{"compound": "MgSO4 (magnesium sulfate)", "space_group": "I41/amd", "system": "(110)-oriented surface, 7.0 Å film", "method": "HISS", "theoretical smallest valence-to-conduction band gap at the same k-point [eV]": 8.051}
{"compound": "TiPSe(100)", "space_group": "Immm", "system": "10.0 Å film", "method": "HSE06", "work function [eV]": 4.9}
{"compound": "YAlCO", "space_group": "P63mc", "system": "(11-20) surface, 5.1 Å film", "method": "MACE-MPA-0 (machine-learned potential)", "surface energy σ [J m⁻²]": 1.6}
{"compound": "Pt2NiSi4", "space_group": "R-3m", "system": "neutral Pt-on-Si antisite (9-fold site), 28-atom cell, from the pure elements", "method": "r2SCAN", "formation energy E_f [eV]": 0.3}
{"compound": "SnSi6C7", "space_group": "R3", "system": "neutral C interstitial (C(i)), 28-atom cell", "method": "AK13", "M_tot per cell [μB]": 2, "largest local spin magnetic moment μ_spin [μB]": 0.416}
{"compound": "InGa3Se4Te2", "space_group": "Cm", "method": "HSE06", "lattice constant a [Å]": 13.26, "b [Å]": 4.062, "unit-cell parameter c [Å]": 11.95, "β (conventional cell) [°]": 114.5}
{"compound": "C11b Cr2Al", "space_group": "I4/mmm", "system": "Zn substituting for Cr, 1 in 18", "method": "PBEsol", "DOS within ~0.4 eV of EF [states/eV per atom]": 0.745}
{"compound": "In2S3", "space_group": "Cm", "system": "sheet, 3 layers", "method": "HSE06+D3", "⟨dNN⟩ [Å]": 2.494, "separation of the outermost nuclei along the surface normal [Å]": 24.49, "average interlayer distance d [Å]": 9.221}
{"compound": "Ba2NH (barium nitride hydride)", "space_group": "P-3m1", "method": "SCAN", "theoretical band gap Eg [eV]": 1.8}
{"compound": "YHf5N6", "space_group": "C2/m", "system": "neutral vacant N site (VN) (site 1 of 2), 36-atom cell", "method": "HSE06", "DOS within ~0.4 eV of EF [states/eV per atom]": 0.252}
{"compound": "Zr3Ti2Sb3", "space_group": "P63/mcm", "system": "substitutional W on the Ti site (WTi), 1 in 8", "method": "r2SCAN", "DOS within ~0.4 eV of EF [states/eV per atom]": 0.827}
{"compound": "Ag3Al", "space_group": "C2/m", "system": "(100) surface, 10.0 Å film", "method": "PET-OMAD-S (machine-learned potential)", "surface energy σ [J m⁻²]": 1.2}
{"compound": "β-magnesium molybdate", "system": "substitutional Ag on the Mg site (AgMg) (site 1 of 2), 1 in 4", "method": "LDA", "remark": "doubtful: it includes the strain energy of another functional's geometry", "substitution energy [eV]": 6.3}
{"compound": "SbSeCl", "space_group": "R-3m", "method": "SevenNet-0+D3(BJ) (machine-learned potential)", "remark": "doubtful: it relaxed to a cell whose proportions differ from the given one's by over 8%", "V/N [Å³/atom]": 28}
{"compound": "MgCdZn2SeS3", "space_group": "Cm", "method": "MACE-MPA-0 (machine-learned potential)", "formation energy from the elements [eV per atom]": -0.9}
{"compound": "TaMoReS6", "system": "freestanding sheet", "method": "r²SCAN+rVV10", "ionization potential [eV]": 5.7}
{"compound": "Ca2AuZn3", "space_group": "Cm", "method": "PBEsol", "DOS within ~0.4 eV of EF [states/eV per atom]": 0.541}
{"compound": "PbZn3S4", "space_group": "P-43m", "system": "B substituting for Zn, 1 in 12", "method": "r2SCAN", "⟨d⟩ from the doped site to its 4 NNs [Å]": 1.958, "relative change in mean atomic volume [%]": -2.371}
{"compound": "MgInAlO4", "space_group": "Cm", "system": "substitutional Cd on the Al site (CdAl) (4-fold site), 1 in 4", "method": "SevenNet-l3i5 (machine-learned potential)", "substitution energy [eV]": 4.8}
{"compound": "antiperovskite Ca3SnO", "system": "substitutional Cl on the Sn site (ClSn), 1 in 7", "method": "PET-MAD-S 1.6 (machine-learned potential)", "substitution energy [eV]": 0.7}
{"compound": "AgCuIn4", "space_group": "Fmmm", "method": "HSE06", "DOS within ~0.4 eV of EF [states/eV per atom]": 0.314}
{"compound": "CsMg4As3", "space_group": "P4/mmm", "system": "substitutional S on the As site (SAs) (8-fold site), 1 in 12", "method": "HSE06", "remark": "doubtful: it includes the strain energy of another functional's geometry", "substitution energy [eV]": 0.5}
{"compound": "ordered Zr0.5Ti0.5V2N", "space_group": "Imma", "method": "SG4", "DOS within ~0.4 eV of EF [states/eV per atom]": 0.824, "E_mix (ref. TiV2N and ZrV2N, both P4/nmm) [meV atom⁻¹]": 29.87}
{"compound": "TaRhNiCu(100)", "space_group": "I-4m2", "system": "3.8 Å film", "method": "HSE06", "work function [eV]": 5.0}